| Formula | Symmetry | System | Method | Remark | Quadrupole coupling eQVzz/h of ⁹¹Zr [MHz] | Field-gradient asymmetry η |
|---|---|---|---|---|---|---|
| monoclinic ZrO2 | P21/c | Cl on O's site next to a vacancy of O, charge 0, spin 1/2, on the O site with 3 Zr at a mean 2.09 Å and the O site with 3 Zr at a mean 2.09 Å, about C1 symmetry, nucleus: Zr with 7 O at 2.06 to 2.25 Å, 3.36 Å from the atom with the most spin | hybrid DFT (HSE06) | not checked against measurements | -27.4 | 0.60 |